Simulation summary

We ran r2SCAN on r2SCAN+rVV10 geometries on the adsorbed product of the step O-Zr(NEtMe)3* + H2O → O-Zr(NEtMe)2(OH)* + HNEtMe (earlier: Zr(NEtMe)4 binds at O-H and loses NEtMe as HNEtMe) on hydroxylated (0001) surface of hexagonal La2O3 with 10.0 OH groups per nm² (coverage 0.83 per nm²) (remark: one of several forms of this termination; the surface is metastable, as it has a lower form; the product may have lower forms) and found that its shift of the vacuum level by the adsorbate (relative to the adsorbate-free surface) is 0.54 eV.